Calculated properties

compound & symmetry & case & method & remark & result \\
\hline
wurtzite GaN & - & Mo in an interstitial position (Mo$_{i}$), charge +1, spin 1/2, about C3v symmetry, nucleus: Mo with 6 N at 2.25 to 2.36 Å and 6 Ga at 2.30 to 2.69 Å, part of the defect and with the most spin & hybrid DFT (HSE06) & transition-metal guests' couplings missed their lab check; the orbital term is left out, and may be large & ⁹⁵Mo hyperfine A-tensor eigenvalue with the smallest absolute value 32.6 MHz; intermediate-magnitude principal value of the ⁹⁵Mo hyperfine tensor 101 MHz; ⁹⁵Mo hyperfine A-tensor eigenvalue with the largest absolute value 101 MHz; ⁹⁵Mo Fermi-contact coupling A$_{FC}$ (core-polarization part) 13.8 MHz \\
the gas-phase dissociative ionization e⁻ + Hdmamp → CH3C(CH2)(CH3)OH + NMe2⁺ (rearranged) + 2 e⁻ & - & parent molecule: 1-dimethylamino-2-methyl-2-propanol & ωB97M-V//ωB97X-D3(BJ) & - & 0 K thermochemical threshold energy 9.13 eV \\
an O vacancy near the interface of orthorhombic HfO2(100) on amorphous SiO2 & - & 5.7 Å into the amorphous SiO2 from interface 1, at a site bonded to 2 Si & TASK & one site in one model; includes a wider rearrangement of the stack; the same calculation in HSE06 missed its lab check & effective correlation energy U (negative for negative-U behavior), charge state +1 -0.59 eV \\
hydroxylated (001) face of monoclinic-phase HfO$_2$ bearing 7.6 bridging OH groups per square nanometer & - & surface Hf atom (bonded to 6 O, and to C of the adsorbate; 1.2 Å below the adsorbate-free surface's top heavy atom) beside intact adsorbed HfCp(NMe2)3, θ = 0.95 nm⁻² & PBEsol ΔSCF on r2SCAN+rVV10 geometries & its lab check passed, but had no case like this; partly dissociated, with a bond stretched by over 18%; its calibration, in a metal, may not carry over; at best metastable, as a reacted form is lower; less sure for a transition metal in a compound & E$_B$(Hf 4f7/2) (adsorbate-free surface E$_{vac}$ = 0, calibrated to one experimental line) 20.71 eV \\
Si0.5Ge0.5(100)-(2×1), with one Cl on each dimer atom & - & Ru atom (bonded to 4 O) of intact adsorbed RuO4, coverage 0.82 per nm² & HSE06 ΔSCF on r2SCAN+rVV10 geometries & its lab check passed, but had no case like this; one random arrangement of the alloy; its calibration, in a metal, may not carry over; at best metastable, as a reacted form is lower; a bond of the surface opens; less sure, as electrons probably drifted into a level that the hole pulls down; functionals disagree widely; less sure for a transition metal in a compound & E$_B$(Ru 3d5/2) (adsorbate-free surface E$_{vac}$ = 0, calibrated to one experimental line) 290.31 eV \\
In-Ga-Zn oxide (amorphous, 3:1:1 metal atomic ratio) & - & In atom (bonded to 5 O; to 6 O without the defect; 2.25 Å from the defect) at an O vacancy (charge +2; the missing O was bonded to 2 In and 1 Ga; nearest metals Ga at 2.1 Å, In at 2.2 Å, In at 2.3 Å, In at 3.2 Å and Zn at 3.3 Å) & HSE06 on r2SCAN geometries & such values missed their lab check, which had only other elements; a learned potential made the glass; includes a lasting rearrangement of the glass & nuclear quadrupole interaction constant C_Q(¹¹⁵In) -198 MHz \\
beta-Si$_3$N$_4$ & - & complex formed by an Al-for-Si substitution and a B-for-Si substitution (Al$_{Si}$–B$_{Si}$), lowest formation energy configuration for each q & hybrid DFT (HSE06) & the pair may not be bound; not checked against measurements & relaxation volume ΔV$_{rel}$ of the -2 charge state, Fermi energy at the valence band edge -2.0 Å^3; V$_{rel}$ (q = -2, E$_F$ = CBM) -6.4 Å^3; biaxial strain coefficient of the formation energy ((001) plane, tensile strain positive) in charge state -2, Fermi energy at the valence-band maximum 76 meV/%; strain derivative of the defect formation energy for uniaxial stress along [100] (tensile strain positive), charge state -2, E$_F$ at the VBM, minimum over defect orientations 1 meV/%; maximum strain derivative of the defect formation energy over orientations, uniaxial tension along [100], charge state -2, Fermi level at the VBM 40 meV/% \\
HfZrO$_4$ & Pc, monoclinic & complex formed by a Ta-for-Hf substitution and the Hf vacancy (Ta$_{Hf}$–V$_{Hf}$), ordered phase of the alloy, minimum-energy defect configuration at each q & DD-r2SCAN & not checked against measurements & min eig(P$_{ij}$), elastic dipole tensor, q = -1, E$_F$ − E$_{VBM}$ = 0 (positive for expansion) -7.5 eV; intermediate principal value of the elastic dipole tensor (positive = expansive) for charge state -1, Fermi level at the VBM 0.0 eV; largest elastic dipole eigenvalue at charge -1, Fermi energy at the valence-band maximum (positive if the lattice expands) 7.0 eV \\
monoclinic ZrO$_2$ & P2$_1$/c, monoclinic & Cu-for-Zr substitution (Cu$_{Zr}$), μ$_{tot}$(q = 0) = 1 μB, μ$_{tot}$(q = -1) = 0 μB & HISS & the spin is unsure & mass-weighted lattice relaxation ΔQ between the 0 and -1 charge states 2.87 amu^½ Å; largest single-atom relaxation between charge states 0 and -1 0.19 Å \\
zinc-blende ZnSe & F-43m & Cl on Se's site, charge +1, atom: Zn with 3 Se at 2.41 Å and 1 Cl at 2.63 Å, 2.6 Å from the defect & DFT (r2SCAN) & - & QTAIM atomic charge of Zn in the ground state 0.84 e; defect-induced change in the Bader charge on zinc 0.04 e \\
Al(CH3CH(CH2)CH3)3F* + RuF4* → Al(CH3CH(CH2)CH3)2F* + Ru(CH3CH(CH2)CH3)F4* on the Al/Ru-terminated RuAl(110) surface & - & - & r2SCAN+rVV10//rev-vdW-DF2 & the same calculation in rev-vdW-DF2 missed its lab check; the energy of spin polarization is rev-vdW-DF2's; the barrier may be too low, as DFT didn't follow the whole path; the slab's lower magnetic state isn't used & E$_{act}$ vs. separately adsorbed reactants 0.81 eV \\
reaction Cu(dmap)* → Cu* + dmap* on Al/Cu-terminated θ-CuAl2(101) & - & dmap: 1-dimethylamino-2-propoxide & harmonic transition-state theory on optB88-vdW//rev-vdW-DF2 & the same calculation in rev-vdW-DF2 missed its lab check on barriers & base-10 logarithm of the forward reaction rate constant in s⁻¹ at 200 °C 9.3; base-10 logarithm of the forward reaction rate constant in s⁻¹ at 300 °C 9.9; base-10 logarithm of the forward reaction rate constant in s⁻¹ at 400 °C 10.3; 300 °C reverse rate constant per site at unit coverages, log10(k/s⁻¹) 8.1 \\
BaF$_2$(111) & - & reaction Ba* + 2 F* + 2 PMe3(g) → Ba vacancy + BaF2(PMe3)2(g) at a top Ba atom (originally bonded to 7 F), 1.48 nm² surface cell & ωB97M-V//r2SCAN+rVV10 & not checked against measurements & overall reaction energy per atom removed 5.00 eV \\
amorphous Ga-Zn mixed oxide with a molar Ga-to-Zn ratio of 2:1 & - & O atom (neighbours Ga at 1.83 Å (which has 4 O), Ga at 1.84 Å (4 O), Zn at 1.94 Å (4 O); 2.25 Å from the defect) at an O vacancy (charge 0; the missing O was bonded to 2 Ga and 1 Zn; nearest metals Ga at 1.4 Å, Ga at 1.7 Å, Zn at 2.3 Å, Ga at 3.1 Å and Ga at 3.1 Å), broadened by 1 eV, energy scale aligned to the experimental peak of ZnO & r2SCAN with half a core hole & not checked against measurements; a learned potential made the glass & σ$_{peak}$ (O K-edge absorption, 1st of 2 peaks) 1.16 Mb; O K-edge absorption cross section at the 2nd of 2 peaks 0.52 Mb \\
transition state of the gas-phase ligand exchange Pt(MeCp)(CH3)3 + SiCl4 → Pt(MeCp)(CH3)2Cl + SiCl3CH3 & - & along the singlet reaction coordinate & ωB97X-D3(BJ) & - & Si-C distance (forming bond) 1.88 Å; MBO of the forming Si–C bond 1.06 \\
fully strained Al$_{0.25}$Ga$_{0.75}$N on (0001) GaN & - & N atom (bonded to 1 H at 1.00 Å and 3 Ga at 1.96 Å; bonded to the added H; 1.4 Å into the GaN from the interface at the Ga face (0001) of GaN) at interstitial H (charge +1; 2.4 Å into the GaN from the interface at the Ga face (0001) of GaN) in a stack & PBEsol ΔSCF on HSE06 geometries & atoms' shifts narrowly missed their lab check; one small model of the interface; the alloy is an ordered stand-in & N 1s binding energy shift with respect to the same atom without the defect 1.09 eV; initial-state contribution to the N 1s core-level shift relative to the same atom without the defect 0.70 eV; final-state contribution to the N 1s core-level shift relative to the same atom without the defect 0.39 eV \\